DFT results

We ran r2SCAN+rVV10 on the reaction C-H* + RuO4 → C-(RuO4·H)* at a full inhibitor layer of butyltrihydroxysilane (bound by Si(nBu)(OH)3 → SiC4H11O3* + H*; 2.8 per nm²) on methylated amorphous SiO₂ with 2.8 Si-CH₃/nm² and 1.4 OH/nm² (model of SiOCH) (supercell area of 1.45 nm²) (remark: not checked against measurements; an unconfirmed saddle; one patch of a glass that a learned potential made; the slab may have a lower form) and found that its transition-state energy (relative to the separated reactants) is 1.03 eV, its activation barrier (from the adsorbed state) is 1.55 eV and its shift of the transition-state energy by the inhibitor (inhibited less uninhibited surface, each at its best site) is 0.25 eV. When the gas-phase dissociative electron attachment e⁻ + CClBrI → CClBr + I⁻ is calculated with CCSD(T)//ωB97X-D3(BJ) (remark: not checked against measurements), the thermochemical threshold energy at 0 K is -1.36 eV. When a Cl dopant on an O site in beta-Ga₂O₃ (orientation-averaged, 1×10²⁰ cm⁻³ defects in the +1 charge state, three-coordinate oxygen site bonded to two octahedral gallium atoms, without scattering by free carriers) is calculated with PBEsol (partly with r2SCAN force constants) + T-matrix and Boltzmann transport (remark: the same calculation in r2SCAN missed its lab check on dopants that give free carriers; the defect's scattering is probably a little low), the lattice thermal conductivity at 200 K is 23.9 W/(m K), the lattice thermal conductivity at 400 K is 11.2 W/(m K) and the lattice thermal conductivity at 600 K is 7.44 W/(m K). We ran rev-vdW-DF2//r2SCAN+rVV10 on initially bare Pt(111), after adsorbing 7.5 I per nm² (0.80 nm² cell) (remark: a rebuilt layer, which a real surface needn't reach; r2SCAN+rVV10 missed its lab check on level shifts; r2SCAN+rVV10's magnetism here may be an artefact) and found that its work function is 5.10 eV and its change in work function from the unmodified surface is -0.83 eV. When an O vacancy with added S near the interface of amorphous HfO2 on amorphous In2O3 (2.0 Å into the amorphous HfO2 from interface 1) is calculated with HISS (remark: one site in one model; a metastable level in HSE06; includes a wider rearrangement of the stack; the same calculation in HSE06 missed its lab check), the transition level above valence band of amorphous In2O3 (+3/+2) is 1.36 eV. We ran HSE06 + Boltzmann transport with a constant mean free path on RuHfSi in Ima2 (after r2SCAN structural relaxation, unit cell with c < a < b) (remark: not checked against measurements) and found that its transverse orbital magnetoresistance Δρ/ρ (averaged over three axes, with field times mean free path at 100 T nm) is 1.7 %, its transverse orbital magnetoresistance Δρ/ρ (averaged over three axes, with field times mean free path at 1000 T nm) is 31 %, its longitudinal orbital magnetoresistance Δρ/ρ (averaged over three axes, with field times mean free path at 100 T nm) is 0.51 % and its longitudinal orbital magnetoresistance Δρ/ρ (averaged over three axes, with field times mean free path at 1000 T nm) is 8.4 %. We ran hybrid DFT (HSE06) on a N dopant on an O site neighboring a C dopant on an O site in m-HfO₂ (charge +2, spin 1/2, on the O site with 3 Hf at a mean 2.08 Å and the O site with 3 Hf at a mean 2.08 Å, about C1 symmetry, nucleus: O with 4 Hf at 2.12 to 2.25 Å, 2.59 Å from the atom with the most spin) and found that its principal ¹⁷O hyperfine value (smallest in size) is -10.1 MHz, its principal ¹⁷O hyperfine value (middle in size) is -10.1 MHz, its principal ¹⁷O hyperfine value (largest in size) is -18.6 MHz and its core-polarization part of the isotropic ¹⁷O hyperfine coupling is 1.88 MHz. When Cu₂YSi₂ in I4/mmm is calculated with PBEsol + Boltzmann transport (remark: the same calculation in r2SCAN missed its lab check), the phonon-limited resistivity at 673 K (along a) is 23.0 μΩ cm, the phonon-limited resistivity at 673 K (along c) is 21.9 μΩ cm and the phonon-limited resistivity at 673 K (averaged over directions) is 22.6 μΩ cm. We ran r2SCAN+rVV10 on a single W adatom on clean GaN(101̄0) (remark: this method missed its lab check on metal adatoms; a lower site may have been missed; functionals disagree on its spin; one such structure, met by chance) and found that its adsorption energy from the free atom, once it has entered or rearranged the surface is -4.755 eV. When a bilayer of α-In2Se3 (fourfold side down) on α-In2Se3 (fourfold side up) in AcBbA AcCbA stacking (sites labeled bottom to top, uppercase for anions and lowercase for cations) is calculated with r2SCAN+rVV10 (remark: not checked against measurements), the energy relative to AcBbA BaAcB stacking is 89.80 meV per unit cell and the interlayer spacing between the facing atomic planes is 3.910 Å. We ran ωB97M-V//ωB97X-D3(BJ) on gaseous W(tBu)Cl4 (name: (tert-butyl)tetrachlorotungsten) (remark: not checked against measurements; a ground state's spin is unsure) and found that its adiabatic ionization energy is 8.11 eV. We ran r2SCAN+rVV10 on the reaction O-H* + Hf(NMe2)4 → O-Hf(NMe2)3* + HNMe2 (Hf(NMe2)4 = tetrakis(dimethylamido)hafnium) on hydroxylated (1̄11) surface of monoclinic ZrO₂, with 4.5 bridging OH groups per nm² (supercell area of 1.33 nm²) and found that its Bader charge of the reacting H atom at the transition state is 0.57 e, its Bader charge of the reacting Hf atom at the transition state is 2.54 e and its Bader charge of the reacting N atom at the transition state is -1.23 e. When an O atom (bonded to 1 In and 2 Ga at 1.82 to 2.10 Å) (the lower in coupling of 2 such) in InGaZnO₄ (amorphous, low density, 4.75 g/cm³) (melt-quench model no. 4, without defects) is calculated with HSE06 on r2SCAN geometries (remark: such values missed their lab check; a learned potential made the glass), the quadrupole coupling C_Q of ¹⁷O is 4.07 MHz. When the overall reaction W(CO)₆(g) + 2 SiH₃CH₃(g) = WSi₂(s) + 6 CO(g) + 2 H₂(g) + 2 CH₄(g) is calculated with optB88-vdW//rev-vdW-DF2 (remark: this method missed its lab check, putting depositions too far uphill), the electronic reaction energy is 3.55 eV, the reaction free energy with each gas at 1 bar (200 °C) is -1.02 eV, the reaction free energy with each gas at 1 bar (300 °C) is -1.91 eV and the reaction free energy with each gas at 1 bar (400 °C) is -2.79 eV. When the dissociation of adsorbed BO into adsorbed B and O on Ir(111) is calculated with rev-vdW-DF2, the B-O distance in the transition state (breaking bond) is 2.10 Å, the magnitude of the transition state's imaginary frequency (rigid slab) is 314 cm-1, the net Bader charge on the adsorbate in the transition state is -0.23 e and the zero-point correction to the forward barrier is -0.02 eV. When an O vacancy near the interface of La-doped HfO2/SiO2 on Si(001) (4.8 Å into the amorphous HfO2 from interface 2, the first interface of SiO2 with HfO2, total charge +1, reaction: H in the O vacancy → the vacancy + H on a nearby anion) is calculated with r2SCAN + harmonic transition-state theory (remark: one path at one site in one model; only H's modes are counted; no tunnelling; not checked against measurements), the kinetic isotope effect on the forward rate, hydrogen over deuterium (at 125 °C) is 2.0 and the kinetic isotope effect on the forward rate, hydrogen over deuterium (at 400 °C) is 1.6. We ran PBE0-D3(BJ)/SMD//B3LYP-D4 on Ti–N bond cleavage in Ti(OH)₃-NHTi(OH)₃ (a cluster model of an oxidized titanium nitride surface) by HF in aqueous solution (1 M etchant, 3 more waters treated explicitly, bond from the metal to the incoming group forms first) (remark: this method missed its lab check; the metal has fewer neighbors than in many solids, so may react far more easily than its film; the metal may hold too few waters; ωB97M-V's barriers on metals are below measured ones; forms with a further bridge, which can be much lower, were left out) and found that its Gibbs energy barrier at 25 °C (largest rise from the reactants or any minimum reached first) is 16.1 kJ/mol and its log10 of the Eyring rate per bond in s⁻¹ (25 °C, 1 mol/L of etchant) is 10.0. When the Σ9 (221)[1-10] symmetric tilt grain boundary in CsCl-type RhAl is calculated with DFT (r2SCAN) (remark: not checked against measurements), the work of separation is 3.14 J/m². When aqueous [TiCl4(H2O)2] (octahedral, singlet) is calculated with ωB97M-V/SMD//B3LYP-D4 with no outer waters, the HOMO energy is -10.635 eV, the LUMO energy (may be a diffuse state) is -1.481 eV, the continuum solvation energy is -99.2 kJ/mol and the dipole moment is 12.01 D. We ran LAK on r2SCAN geometries on an In atom (neighbours O at 2.13, 2.15, 2.16, 2.23, 2.30 and 2.35 Å; nearest metal Zn at 3.01 Å; 4.98 Å from the defect) at an O vacancy (charge +1; the missing O was bonded to 2 In and 2 Zn; nearest metals In at 1.7 Å, In at 2.1 Å, Zn at 2.4 Å, Zn at 2.7 Å and Zn at 2.9 Å) in amorphous In-Ga-Zn oxide (In:Ga:Zn = 5:1:6) (remark: not checked against measurements; a learned potential made the glass; it may ionize in a larger cell; the isotropic part lacks core polarization; this form is never the stable one in HSE06) and found that its isotropic ¹¹⁵In hyperfine coupling is 55.2 MHz, its principal ¹¹⁵In hyperfine value (smallest in size) is 53.2 MHz, its principal ¹¹⁵In hyperfine value (middle in size) is 53.3 MHz and its principal ¹¹⁵In hyperfine value (largest in size) is 59.1 MHz. When the gas-phase dissociative ionization e⁻ + InH2Me → InH2⁺ + CH3 + 2 e⁻ is calculated with CCSD(T)//ωB97X-D3(BJ) (remark: not checked against measurements), the thermochemical threshold energy at 0 K is 9.41 eV. We ran ωB97M-V/SMD//B3LYP-D4 with 12 explicit outer waters on the acid dissociation [Ga(NO₃)(H₂O)₅]²⁺ ⇌ [Ga(NO₃)(OH)(H₂O)₄]⁺ + H⁺ in water (ligand, in any protonation state: nitrate) (remark: this method missed its lab check; the method's mean absolute error on like measurements is 1.6 log units) and found that its pKa at 25 °C is 3.3 and its standard Gibbs energy of reaction at 25 °C is 19.0 kJ/mol. When an In atom (bonded to 4 O at 2.04 to 2.13 Å) in amorphous oxide with a metal composition of In:Ga:Zn = 4:1:1 (melt-quench model no. 1, without defects) is calculated with HSE06 on r2SCAN geometries (remark: such values missed their lab check, which had only other elements; a learned potential made the glass), the quadrupole coupling C_Q of ¹¹⁵In is -275 MHz. When pseudomorphic Co on Pt(110) (3 monolayers) is calculated with r2SCAN+rVV10 (remark: the slab's magnetism may be an artefact; two layers have merged into one denser, buckled layer), the work function is 4.79 eV, the shortest distance from the first layer to substrate Pt is 2.52 Å, the Bader charge per atom of the first layer is 0.36 e, the magnitude of the top layer's Hirshfeld spin moment per atom is 2.07 μB and the top layer's d-band centre relative to the Fermi level is -2.02 eV. We ran r2SCAN + Boltzmann transport with a constant mean free path on MgPd5P in P4/mmm (r2SCAN structure) (remark: this method missed its lab check; the mean Hall coefficient's sign depends on the scattering that is assumed) and found that its ordinary weak-field Hall coefficient at 295 K (negative if electron-like) (field along a) is 5.68 ×10⁻¹⁰ m³/C, its ordinary weak-field Hall coefficient at 295 K (negative if electron-like) (field along c) is 0.191 ×10⁻¹⁰ m³/C and its ordinary weak-field Hall coefficient at 295 K (negative if electron-like) (averaged over directions) is 3.85 ×10⁻¹⁰ m³/C. We ran optB88-vdW//PBE0-D3(BJ) on the gas-phase reaction Al(C2H5)2(CH3) → AlH(C2H5)(CH3) + C2H4 (remark: the same calculation in ωB97M-V missed its lab check on main-group barriers; the saddle lies below the separated products) and found that its activation enthalpy at 298 K (one step) is 103.6 kJ/mol. We ran rev-vdW-DF2//r2SCAN+rVV10 on the etch step (*Si)SiI3 + I(g) → *Si• + SiI4(g) (I• breaking the last Si-Si back bond; once the site has reacted with 2 HI) on Si(100)-(2×1), with one H on each dimer atom (1.18 nm² cell) (remark: not checked against measurements; its electronic state is in doubt; other bonds change too; without the halogen atom's spin-orbit coupling) and found that its reaction energy (from the separated reactants to the adsorbed products, before desorption) is -1.41 eV. We ran LC-ωPBE-D3(BJ)/SMD//B3LYP-D4 on the aqueous cleavage of the Ga-N bond of [Ga(OH)3-NH2]⁻ (a cluster model of GaN in an alkali) by F⁻ (3 further explicit waters, etchant at 1 mol/L, a path on which the metal first binds the new group) (remark: this method missed its lab check; continuum solvation is poor at so high a charge; the metal has fewer neighbors than in many solids, so may react far more easily than its film; the metal may hold too few waters; ωB97M-V's barriers on metals are below measured ones) and found that its Gibbs energy barrier at 25 °C (largest rise from the reactants or any minimum reached first) is 50.1 kJ/mol and its log10 of the Eyring rate per bond in s⁻¹ (25 °C, 1 mol/L of etchant) is 4.0. We ran r2SCAN+rVV10 on an isolated slab of 3 cation layers cleaved from bulk rutile TiO₂ (P42/mnm) along the (001) plane (unpassivated, symmetry enforced) (remark: not checked against measurements; keeps its phase only while its symmetry is held) and found that its spacing between cation layers 1 and 2 (counted from the surface, mean of both faces) is 1.349 Å. We ran HSE06 on r2SCAN geometries on an O vacancy (charge +1; the missing O was bonded to 2 In and 1 Ga; nearest metals In at 1.9 Å, In at 2.0 Å, Ga at 2.3 Å, Ga at 3.6 Å and Ga at 3.6 Å) in amorphous In-Ga oxide (In:Ga = 1:1) (remark: not checked against measurements; a learned potential made the glass; this form is never the stable one in HSE06) and found that its standard deviation of the whole ESR pattern from In, Ga and H hyperfine splittings is 397.0 mT, its standard deviation of the whole ESR pattern from In, Ga and H hyperfine splittings (without the nucleus that adds most) is 102.9 mT and its participation ratio of the spin (as a share of a cell of about 180 atoms) is 0.039. We ran rev-vdW-DF2 on O₂ on Ni/Si-terminated NiSi(111) and found that its zero-point energy change on adsorption is 0.04 eV, its net Bader charge on the adsorbate is -1.61 e, its work function change on adsorption (one adsorbate per 1.16 nm²) is 0.35 eV and its highest harmonic wavenumber of the adsorbate is 593 cm-1. When the gas-phase abstraction Pt(MeCp)(CH3)3 + OH → Pt(MeCp)(CH2)(CH3)2 + H2O is calculated with PBE0-D3(BJ)//ωB97X-D3(BJ) (remark: the same calculation in ωB97M-V missed its lab check on transition metals' reaction enthalpies), the reaction enthalpy at 298 K is -76.0 kJ/mol.